Computed values

[r2SCAN] Zn₃MgS₃Te (space group No. 156), +6.75% shear strain between [0001] and [1-100]: mean electron effective mass = 0.21 electron masses
[r2SCAN] Al6P2AsSb3 (space group P3m1): mean electron effective mass = 0.25 electron masses
[SCAN] ordered In₀.₅Al₀.₅P (space group No. 156): mean electron effective mass = 0.35 electron masses
[PBEsol] B₆As₅Sb (space group No. 8) (remark: doubtful): mean electron effective mass = 0.29 electron masses
[r2SCAN+D3(BJ)] SrHOCl (space group P63mc): mean electron effective mass = 0.42 electron masses
[HSE06] Ga₄Y₃N₇ (gallium yttrium nitride) (space group No. 160): mean electron effective mass = 0.35 electron masses
[mBJ] wolframite TaInO₄ (space group No. 13): mean electron effective mass = 1.21 electron masses
[PBEsol+D3(BJ)] C15H15N3O2 (space group P-1), at 3 GPa: mean electron effective mass = 2.07 electron masses
[r2SCAN] β-WO₃ (space group No. 60), at 8 GPa (remark: doubtful: the result may have an error that comes from the set-up or the analysis): mean electron effective mass = 0.45 electron masses [experimental value: WO3 (P21/c) at ambient pressure: electron mass = 0.9 m_e (298 K, approximate value)]
[LDA] CO₂-III, at 4 GPa: mean electron effective mass = 1.15 electron masses
[vdW-DF] ZrMgSi₂O₇ (space group No. 5): mean electron effective mass = 1.83 electron masses
[r2SCAN+D3(BJ)] C₈H₈O₂Se₂ (space group No. 2): mean electron effective mass = 2.08 electron masses
[HSE06] CsAlS₂ (cesium aluminum sulfide) (space group No. 15), -1.5% uniaxial strain along [010]: mean electron effective mass = 0.33 electron masses
[BEEF-vdW] HgLi₂GeS₂Se₂ (space group No. 42): mean electron effective mass = 0.18 electron masses
[vdW-DF-cx] C₄Cl₃CoO₄Si (space group No. 146), -1.5% uniaxial strain along [11-20] (remark: doubtful): mean electron effective mass = 7.47 electron masses
[PBEsol] CdCuAgSiSe₄ (space group No. 82) (remark: doubtful: the gap is so narrow that the bands may be inverted): mean electron effective mass = 0.05 electron masses
[r2SCAN+D4] ordered GaTe₀.₂₅Se₀.₇₅ (space group No. 186), +1% uniaxial strain along [1-100]: mean electron effective mass = 0.12 electron masses
[LDA+U] Cu₂SiSe₃ (space group No. 9), -2.4% biaxial strain in the (010) plane: mean electron effective mass = 0.10 electron masses
[HSE06] In₂Sc₃AlN₆ (indium scandium aluminum nitride) (space group No. 6): mean electron effective mass = 0.49 electron masses
[PBEsol] CaCdZn2O4 (space group P3m1): mean electron effective mass = 0.24 electron masses
[PBEsol+SOC] Ruddlesden-Popper Ba2ZrO4 (space group I4/mmm) (remark: doubtful): mean electron effective mass = 0.52 electron masses
[LDA] 8H-SiC, -0.8% biaxial strain in the (11-20) plane: mean electron effective mass = 0.38 electron masses [experimental value: unstrained SiC (α, P63mc): electron mass = 0.62 m_e (weighted average over directions)]
[SCAN] RbKS (space group Pnma): mean electron effective mass = 0.32 electron masses
[PBEsol] Mg₃Sc₂O₆ (magnesium scandium oxide) (space group No. 160): mean electron effective mass = 0.79 electron masses
[PBEsol] Cu₂GaAlO₄ (copper gallium aluminum oxide) (space group No. 164): mean electron effective mass = 0.54 electron masses
[r2SCAN] LaTaO4 (space group Cmc21), +1.5% shear strain between [001] and [100]: mean electron effective mass = 1.52 electron masses
[BLYP] Pb₅S₂SeTe₂ (space group No. 107), +1.6% biaxial strain in the (110) plane: mean electron effective mass = 1.49 electron masses
[r2SCAN+rVV10] Mg₃Be₂Se₂Te₃ (space group No. 160), -1% biaxial strain in the (0001) plane: mean electron effective mass = 0.25 electron masses
[HSE06] Sr₃Sc₄O₉ (strontium scandium oxide) (space group No. 146): mean electron effective mass = 0.69 electron masses
[r2SCAN] HfGeO₄ (space group No. 59): mean electron effective mass = 0.31 electron masses
[PBEsol] SnLaSbO₆ (space group No. 162): mean electron effective mass = 0.55 electron masses
[vdW-DF-cx] CdSnBr₆ (cadmium tin bromide) (space group No. 148): mean electron effective mass = 0.22 electron masses